Task: estimate the transition-state theory on HSE06-D3(BJ)//r2SCAN+rVV10 result for H2 adsorbed on amorphous SiO2 (4.1 OH per nm²) that has undergone O-H* + WCl5 → O-WCl4* + HCl (1.45 nm² supercell) (remark: not checked against measurements; one patch of a glass that a learned potential made; the precursor's own reaction is doubtful; the slab has a lower form).
Answer: log10 k_des (k_des in s⁻¹) for desorption of the intact molecule at 150 °C 12.5, log10 k_des (k_des in s⁻¹) for desorption of the intact molecule at 250 °C 12.5, log10 k_des (k_des in s⁻¹) for desorption of the intact molecule at 350 °C 12.5 and log10 k_des (k_des in s⁻¹) for desorption of the intact molecule at 450 °C 12.5